{"compound": "NpMnLi2S4", "space_group": "P2/m", "method": "r2SCAN", "energy separation to the next valence band of the same spin [eV]": 0.18}
{"compound": "Ca(O2)2 (calcium superoxide)", "space_group": "P2/m", "method": "r2SCAN+rVV10", "energy separation to the next valence band of the same spin [eV]": 0.00}
{"compound": "CsNpTiS4", "space_group": "P-1", "method": "r2SCAN+rVV10", "energy separation to the next valence band of the same spin [eV]": 0.01}
{"compound": "AlNiSm3S7", "space_group": "P6_3", "method": "r2SCAN", "energy separation to the next valence band of the same spin [eV]": 0.00}
{"compound": "NpCu2Br6", "space_group": "P2_1/c", "method": "r2SCAN+rVV10", "energy separation to the next valence band of the same spin [eV]": 0.00}
{"compound": "TiGeMoO6", "space_group": "P-31c", "method": "r2SCAN+U", "energy separation to the next valence band of the same spin [eV]": 0.00}
{"compound": "MnN2H6F2", "space_group": "C2/m", "method": "r2SCAN+U+rVV10", "energy separation to the next valence band of the same spin [eV]": 0.96}
{"compound": "K5Li2EuF10", "space_group": "Pnma", "method": "r2SCAN", "energy separation to the next valence band of the same spin [eV]": 0.00, "separation of the valence-band edges of the two spin channels [eV]": 0.97}